With one-shot HSE06 on r2SCAN+rVV10 orbitals and geometries, we obtain for an isolated slab of 6 cation layers cleaved from bulk rutile SnO2 (P42/mnm) along the (110) plane (p(2×1), clean surfaces, 2 substitutional In at Sn sites with 1 O vacancy per 43 Å² cell, dopants in the surface cation layer) (remark: the same calculation in r2SCAN+rVV10 missed its lab check) a segregation energy from the film's middle (negative if favorable) of -1.149 eV per In.

Calculations on a free-standing (101) slab of tetragonal (P42/nmc) Hf0.5Zr0.5O2 with 6 cation layers ((hkl) relative to a 3.6 Å × 3.6 Å × 5.2 Å cell, planes alternately Hf and Zr, adsorbate-free, 2 In on Hf sites with 1 V_O per 45 Å² cell, dopants one cation layer below the surface) with r2SCAN on r2SCAN+rVV10 geometries (remark: the same calculation in r2SCAN+rVV10 missed its lab check; the doped film is only metastable; the doped film is only metastable with the dopants in the middle; includes a rearrangement of a face with the dopants in the middle) yield a segregation energy from the film's middle (negative if favorable) of -0.435 eV per In.

With r2SCAN+rVV10, we obtain for a slab model of the monoclinic HfO2 (-111) surface (P21/c, free-standing, 6 cation layers) (unpassivated, 44 Å² cell containing 2 In_Hf and 1 oxygen vacancy, dopants in the second cation layer from the surface) (remark: this method missed its lab check; includes a move of the O vacancy to the surface) a segregation energy from the film's middle (negative if favorable) of -0.353 eV per In.